DFT results

SiGe3 [Cmcm] by HSE06 -> computed smallest valence-to-conduction band gap at the same k-point 0.934 eV
Bi2S2Te [No. 139] by SevenNet-0 (machine-learned potential) -> volume 27 A^3/atom
Fe7Mn [No. 225] by HSE06 (remark: without LO-TO splitting) -> highest Γ-point phonon frequency 312 1/cm
Cd5Hg3S5Se3 [No. 156], fixed Hg3Zn5S5Se3 cell by r²SCAN -> lowest zone-center optical phonon frequency (negative if imaginary) -28.02 1/cm
CaB2C2 [Pnnm] by HLE17 -> computed band gap 0.6 eV
SnZrO4 [No. 14] by PBEsol (remark: without LO-TO splitting) -> highest Γ-point phonon frequency 745 1/cm
barium aluminate [No. 40], +2% biaxial strain parallel to (001), zero out-of-plane strain by GLLB-SC -> computed smallest valence-to-conduction band gap at the same k-point 7.556 eV [observed: unstrained BaAl2O4 (P63): band gap 5.8 eV (approximate)]
Mg2Pb2SnS5 [R3m], +2.4% uniaxial strain along [0001] by r²SCAN -> energy difference ΔE with respect to the unstrained lattice 3.374 meV atom⁻¹, uniaxial stress (+ tensile, − compressive) 2.024 GPa
TaLuN2O [No. 42] by HSE06 -> computed band gap 2.5 eV
Bi2S2BrI [Pmm2], on the lattice of Lu2S2BrI by r2SCAN+D3(BJ) -> computed smallest valence-to-conduction band gap at the same k-point 1.953 eV
NbTaHfC3 [No. 44] by BEEF-vdW (remark: doubtful: it includes the strain energy of another functional's geometry) -> heat of formation -0.8 eV per atom
RbScIn2Cl6 [R3] by HSE06 (remark: doubtful) -> hole eff. mass (directional harmonic avg.) 7.076 mₑ